First-principles data

Crystal; Space group; System; Theory; Average nearest-neighbour interatomic distance [Å]; Slab thickness d between the centres of the outermost atoms [Å]; Minimum atomic pair distance r_min [Å]
PtInAl (110); F-43m, No. 216; 4.4 Å thick; PBE; 2.534; 3.038; 2.417
Ti2Sb (001); I4/mmm, No. 139; 14.8 Å thick; PBE; 2.781; 11.82; 2.773